PBEsol predicts that rock-salt MgO with 1 Al on Mg sites and 1 N on O sites in a 16-formula-unit supercell (zero-stress geometry in I4mm, lowest-energy atomic arrangement found, axes chosen so that a$_{pc}$ ≤ b$_{pc}$ ≤ c$_{pc}$) (remark: not checked against measurements; includes local shifts around the defects) has a site-averaged Mg polar displacement δ$_{a}$ of 0.009 Å, an average b-axis polar displacement of magnesium atoms of 0.000 Å, a mean Mg polar displacement along the c axis of 0.000 Å and a P$_{ionic}$ from formal oxidation states of 0.5 μC/cm2.